Simulation summary

When single-layer α-In2Se3-structured Ga2S2Se with atomic planes S/Ga/S/Ga/Se from the bottom up (relaxed from a polar start, fourfold metal below and sixfold above) is calculated with r2SCAN+rVV10 (remark: not checked against measurements), the shortest Ga-S distance (Ga with 4 neighbors) is 2.19 Å, the longest Ga-S distance (Ga with 4 neighbors) is 2.34 Å, the Ga-Se distance (Ga with 6 neighbors) is 2.46 Å and the Ga-S distance (Ga with 6 neighbors) is 2.60 Å.
When antisite As on the B sublattice paired with a Be-on-B substitution (As_B–Be_B) in cubic BAs (in its lowest form at each charge) is calculated with DD-r2SCAN (remark: not checked against measurements), the transition level above valence band (0/-1) is 1.61 eV, the pressure coefficient of the transition level's height above the valence band (0/-1) is 2 meV/GPa and the pressure coefficient of the transition level's depth below the conduction band (0/-1) is -9 meV/GPa.
When an Al atom (in C3H7AlO; bonded to O, and to 3 O of the surface) of the adsorbed product of the step O-H* + O-AlMe(OiPr)* → (O)2Al(OiPr)* + CH4 (earlier: AlMe2(OiPr) monomer binds at O-H and loses Me as CH4) on amorphous InGaZnO4 with 6.9 OH per nm² (coverage 0.86 per nm²) is calculated with r2SCAN ΔSCF on r2SCAN+rVV10 geometries (remark: its lab check passed, but had no case like this; one small patch, and a learned potential made the glass; the surface is metastable, as it has a lower form; its calibration, in a metal, may not carry over; the product may have lower forms), the core-level Al 2p3/2 binding energy (from the vacuum level of the adsorbate-free surface, calibrated to one measured line) is 78.99 eV.
We ran RPBE on rescaled PBEsol geometries on zinc as a solute on the (111) face of Cu (Fm-3m) (unreconstructed, with the B step (close-packed, with a triangular microfacet), on the vicinal (332) surface with terraces 11.7 Å wide, one Zn per 7.6 Å of step, relative to Zn in place of a top-layer Cu atom in the terrace's middle) (remark: not checked against measurements; sensitive to the k-mesh) and found that its site energy (in place of a step-edge Cu atom) is -0.05 eV, its site energy (in place of a top-layer Cu atom at the step's foot) is 0.15 eV, its site energy (attached to the step as an adatom, with the extra Cu atom at the bulk's energy) is 0.15 eV and its site energy (as an adatom on the terrace, with the extra Cu atom at the bulk's energy) is 0.50 eV.
When an As vacancy paired with a H interstitial (V_As–H_i) in ZB GaAs (charge +2, C3v symmetry, atom: the defect's H, with 1 Ga as neighbours) is calculated with r2SCAN, the on-site force constant (stiffest axis, with all other atoms held) is 9.86 eV/Å², the on-site force constant (middle axis, with all other atoms held) is 0.99 eV/Å², the on-site force constant (softest axis, with all other atoms held) is 0.99 eV/Å² and the harmonic zero-point energy with H less that with D is 48 meV.
We ran LAK on r2SCAN geometries on an O atom (bonded to 3 In; to 4 In without the defect; 1.56 Å from the defect) at interstitial H (charge -1; as a hydroxyl; nearest metals In at 2.5 Å, In at 2.6 Å, In at 2.8 Å, In at 2.9 Å and In at 3.3 Å) in non-crystalline In2O3 (remark: such values missed their lab check; a learned potential made the glass; it may ionize in a larger cell; metals trap two of the electrons, and in HSE06 such forms are almost never as stable as charge +1) and found that its quadrupole coupling C_Q of ¹⁷O is 1.99 MHz.
When a Ta-on-Zr substitution paired with an O vacancy (Ta_Zr–V_O) in monoclinic ZrO2 (in its lowest form at each charge) is calculated with r2SCAN (remark: the supercell may bias an open shell's anisotropy; not checked against measurements), the slope of the formation energy with tensile biaxial strain in the (001) plane (charge 0) is 49 meV/% and the slope of the formation energy with tensile strain under uniaxial stress along [100] (charge 0) is 20 meV/%.
When a short-circuited TiN(111)/ZrO2(001)/TiN(111) capacitor with a polar Pca2_1 film and Ti-terminated electrodes (8 cation planes thick, rock-salt TiN strained to fit the film, abrupt single-domain model, polarization counted from cubic fluorite, with 1 O added for each outermost cation at its top interface, polarized away from the top interface, at the interface that the polarization points toward) is calculated with r2SCAN+rVV10 (remark: not checked against measurements; the film reconstructed here), the areal density of contacts from the film's O to the electrode's Ti is 22.5 per nm², the shortest length of contacts from the film's O to the electrode's Ti is 2.06 Å, the mean length of contacts from the film's O to the electrode's Ti is 2.16 Å, the areal density of contacts from the film's Zr to the electrode's Ti is 25.0 per nm², the shortest length of contacts from the film's Zr to the electrode's Ti is 2.88 Å and the mean length of contacts from the film's Zr to the electrode's Ti is 3.32 Å.